- trigonal ordered WVSe<sub>1.5</sub>Te<sub>2.5</sub> in P3m1, No. 156: rev-vdW-DF2 enthalpy of formation -0.33 eV/atom
- TaNbC2 in P-6m2: DFT (LDA) N(E) within ~0.2 eV of E<sub>F</sub> 0.399 states/eV per atom
- hexagonal titanium indium phosphide Ti<sub>4</sub>InP<sub>3</sub> in P6<sub>3</sub>/mmc, No. 194: MVS N(E) within ~0.4 eV of E<sub>F</sub> 0.500 states/eV per atom
- tetragonal potassium aluminum selenide KAlSe<sub>2</sub> in I4/mcm, No. 140: optPBE-vdW shear modulus (VRH average) 17.19 GPa, Young's modulus (Voigt–Reuss–Hill average) 42.34 GPa, elastic constant C<sub>11</sub> 43.48 GPa, elastic constant C<sub>12</sub> 14.91 GPa, elastic constant C<sub>13</sub> 10.01 GPa
- cubic intermetallic MnCuZn<sub>6</sub> in Fm-3m, No. 225: MACE-MPA-0 (machine-learned potential) (remark: not the ground state) lowest optical phonon frequency at Γ (imaginary shown as negative) 91.36 cm⁻¹
- trigonal magnesium cadmium zinc sulfide MgCd<sub>2</sub>Zn<sub>3</sub>S<sub>6</sub> in P3m1, No. 156, biaxially strained by +2% in the (11-20) plane: TM calculated E<sub>gap</sub> 1.41 eV
- HfVN2 in Pmmn: DFT (PBEsol) (remark: not the ground state; doubtful) cell volume per atom 10.0 Å³/atom
- orthorhombic intermetallic La<sub>2</sub>LuSn<sub>2</sub> in Immm, No. 71, keeping the La<sub>2</sub>ScSn<sub>2</sub> lattice: SevenNet-l3i5 (machine-learned potential) incompressibility 56 GPa